Simulation summary

## Ba2AgScO4 in P4/mmm
an optimally tuned hybrid (PBE-based, with a spin-orbit correction) results
min. direct gap minus E$_{g}$ (optimally tuned hybrid DFT): 0.19 eV

## LiHf$_{4}$S$_{7}$ in R3m, start: PBEsol
G0W0 from PBEsol results
electron lifetime at 2 eV (G0W0 on PBEsol): 4.2 fs
hot-electron inelastic scattering length at 2 eV by G0W0 starting from PBEsol: 1.6 nm
quasihole lifetime at 2 eV from one-shot GW on top of PBEsol: 16.6 fs
PBEsol+G₀W₀ inelastic mean free path (IMFP) of 2 eV holes: 5.3 nm
hot-electron inelastic scattering length at 5 eV by G0W0 starting from PBEsol: 0.7 nm

## Li$_{7}$MgCu$_{4}$Ge$_{4}$ in P-43m
r²SCAN+rVV10 results
smallest principal plasma frequency ħω_p: 6.11 eV
median-to-maximum ratio of the plasma frequencies along the three principal axes: 1
α$_{sol}$ (flat surface): 35 %
visible light transmittance of a film 10 nm thick: 87 %
LSPR quality factor −ε′/ε″ (λ = 633 nm): 1.62
reflectance at 633 nm: 60 %

## SrHg3Ti4O12 in R-3
r2SCAN results
E$_{f}$: -2.45 eV/atom

## NaBi3Se5 in C2/m
r²SCAN+rVV10 results
net magnetization: 0.00 μ_B/atom

## AsOCl in P2$_{1}$2$_{1}$2$_{1}$
HSE06+D3 results
HSE06-calculated scattering efficiency S of the strongest Raman band above 50 cm⁻¹: 279.2 10⁻⁹ per cm and steradian
total Raman dS/dΩ (HSE06, non-LO modes with ω > 50 cm⁻¹): 1481.7 10⁻⁹ per cm and steradian
fraction of the total integrated Raman intensity in the strongest peak (HSE06): 19 %
highest Γ-point phonon frequency without LO–TO splitting (HSE06): 804 cm⁻¹

## Ca3AgHClF3 in Imm2, (100) surface
r2SCAN results
surface energy γ: 0.60 J m⁻²

## CuBe$_{2}$BSe$_{4}$ in I-42m
r2SCAN results
net magnetization: 0.00 μ_B/atom

## YNiAlSi in Cmcm, (111) surface, no spin
r2SCAN results
surface energy γ: 1.54 J m⁻²

## BaTe2 in I4/mmm
PBEsol results
computed lowest direct bandgap: 0.46 eV

## GeSb$_{4}$Te$_{6}$I$_{2}$ in C222$_{1}$
an independent-particle absorption spectrum (r²SCAN, shifted to HSE06's gap) results
remark: by direct transitions alone, 0.14 eV above the indirect gap
photon energy at which the absorption coefficient reaches 1 μm⁻¹: 0.70 eV

## ordered Cd$_{0.5}$Zn$_{0.5}$Br$_{2}$ in I4$_{1}$cd
r²SCAN+rVV10 results
B$_{0}$: 14 GPa

## TlF-I in P4/nmm
HSE06 results
in-plane ⟨m$_{h}$*⟩ (HSE06): 1.48 mₑ

## Ca$_{3}$Zr$_{2}$O$_{7}$ in Cmcm
HSE06 results
computed lowest direct bandgap: 5.05 eV

## Hf$_{2}$TiO$_{6}$ in P4$_{2}$/mnm
r2SCAN results
V/N: 11.8 Å³ per atom

## La2NiSe2S2 in I4/mmm
PBEsol results
E$_{f}$: -1.62 eV/atom

## Cu$_{2}$VTe$_{2}$ in R-3m
r²SCAN+rVV10 results
D$_{calc}$: 7.11 g/cm^3
energy relative to the most stable decomposition products: 71 meV per atom
cohesive energy of the solid: 3.90 eV/atom

## Ni$_{2}$CuZn$_{2}$Al$_{10}$ in Amm2
PBEsol results
net magnetization: 0.00 μ_B/atom

## MgBi$_{2}$O in Pmna
r²SCAN, from the optical spectrum results
plasma frequency of the Drude term: 2.17 eV

## VTe$_{3}$ in Cmcm
r²SCAN+rVV10 results
net magnetization: 0.00 μ_B/atom

## Ge$_{4}$O$_{3}$S$_{5}$ in P2
r2SCAN results
V/N: 21.1 Å³ per atom

## WCoPt in Imm2
r2SCAN results
B$_{0}$: 275 GPa

## Be6Si4CO12 in I-43m
r2SCAN results
lowest optical phonon frequency: 204 cm⁻¹
spectral width with ε′ < 0 between 770 and 1250 cm⁻¹: 246 cm⁻¹

## Y$_{5}$Th$_{3}$B$_{20}$ in P1, (1-11) facet
r2SCAN results
surface energy γ: 1.60 J m⁻²

## BaLaN4 in C2
r²SCAN, with independent particles results
imaginary part of the film's refractive index at 193 nm: 0.59
film refractive index at 193 nm: 1.36

## Li$_{4}$MgPtS$_{4}$ in P-1, NSP calculation
HSEsol results
V/N: 16.8 Å³ per atom

## V$_{2}$H in P4$_{2}$/mnm, (310) facet
r2SCAN results
surface energy γ: 1.94 J m⁻²

## Cs$_{2}$CuTaSe$_{4}$ in Fddd, temperature: 300
HSE06 results
lattice thermal conductivity (LTC) along the highest-LTC direction, HSE06-BTE, 300 K: 0.71 W m⁻¹ K⁻¹
mean lattice contribution to the thermal conductivity at 300 K with all elements monoisotopic (Boltzmann equation, HSE06): 0.39 W m⁻¹ K⁻¹
proportion of heat-carrying phonon scattering due to 4-phonon interactions at 300 K (Peierls-Boltzmann equation, HSE06 hybrid functional): 24.7 %
thermal-conductivity-weighted median phonon mean free path at 300 K from HSE06 BTE calculations: 3.9 nm
BTE-calculated a-axis lattice thermal conductivity κ$_{L}$ at T = 300 K at the HSE06 level: 0.71 W m⁻¹ K⁻¹
lattice thermal conductivity along the b axis at 300 K from the Boltzmann transport equation with HSE06: 0.25 W m⁻¹ K⁻¹

## Na$_{2}$InGaGe$_{4}$ in Cc, temperature: 600, bands: hse06, carriers: holes, doping: 19
r²SCAN's bands fitted to HSE06's (with spin-orbit coupling) results
energy gap E$_{g}$ of the band structure used, at the HSE06+SOC level: 0.75 eV

## BaCu$_{6}$O$_{4}$ in I4$_{1}$22
r²SCAN+U results
computed lowest direct bandgap: 1.54 eV
computed band-gap energy (incl. SOC): 1.36 eV

## PbCoGeO4 in P63
r²SCAN+U results
D$_{calc}$: 6.22 g/cm^3

## AgMnSe$_{2}$ in P3m1
r2SCAN results
net magnetization: 1.00 μ_B/atom